Calculated properties

| Formula | Theory | Remark | Shortest adatom–Co bond length at the saddle point of the hop with the lowest activation energy [Å] | Vertical distance above the clean surface's outermost atom at the saddle of the minimum-barrier hop [Å] | net Bader charge at the saddle point of the lowest-energy hopping path [e] | Unsigned Hirshfeld spin moment of the adatom in the transition state for the easiest hop [μ_B] |
|---|---|---|---|---|---|---|
| a single Ru adatom on Co(0001) with Cu in a quarter of its top layer | RPBE | the added element's arrangement is assumed | 2.27 | 1.70 | -0.07 | 2.20 |